Simulation summary

We ran HSE06 on the (010) surface of Sc3RhCo2Ge3 (Amm2) (16.6 Å film) and found that its computed VBM–CBM gap is 0.00 eV.

When the (11-20) surface of TiCrAlC (P-6m2) (4.4 Å film) is calculated with HSE06, the computed VBM–CBM gap is 0.00 eV.

We ran PBEsol+DMFT on Ni2IrLa (R3m) and found that its computed VBM–CBM gap is 0.00 eV.

When Os2Ba6N6O (R-3) is calculated with r2SCAN+D3(BJ), the computed VBM–CBM gap is 0.00 eV.

We ran HSE06 on the (110) surface of Ag4CuIn (P4/mmm) (4.2 Å film) and found that its computed VBM–CBM gap is 0.00 eV.

When rhombohedral calcium monouranate is calculated with mBJ, the computed VBM–CBM gap is 2.53 eV.

We ran r2SCAN on the (101) surface plane of AlTa (I41/amd) (10.7 Å thin film) and found that its computed VBM–CBM gap is 0.00 eV. Experimentally, bulk AlTa (phase not stated) has a band gap of 0 eV (metallic, no gap).

We ran HSE06 on GeSiC (I41md) and found that its computed VBM–CBM gap is 0.00 eV.

When the (0001) surface plane of molybdenum digermanide (MoGe2) (P6222) (11.2 Å thin film) is calculated with HSE06, the computed VBM–CBM gap is 0.00 eV. When bulk MoGe2 (phase not stated) is measured, the band gap is 0 eV (metallic, no gap).

When Co3PtIr2 (P4/mmm) is calculated with r2SCAN-L, the computed VBM–CBM gap is 0.00 eV.

When a sheet of GeSbTe (Pnna) (2-layer stack) is calculated with r2SCAN, the computed VBM–CBM gap is 1.27 eV.

When a sheet of Nb3TeI7 (P3m1) (2-layer stack) is calculated with HSE06+D3(BJ), the computed VBM–CBM gap is 0.76 eV.

When a sheet of TaBSe (R-3m) (1L) is calculated with rVV10, the computed VBM–CBM gap is 0.00 eV.

When a sheet of ruthenium triiodide (RuI3) (R-3) (1L) is calculated with LDA, the computed VBM–CBM gap is 0.00 eV.

When dicopper tin trisulfide (Cu2SnS3) (Fdd2) is calculated with HSE06, the computed VBM–CBM gap is 0.53 eV.

When TbCo2B2 (I4/mmm) is calculated with HSE06 (remark: not the ground state), the computed VBM–CBM gap is 0.00 eV.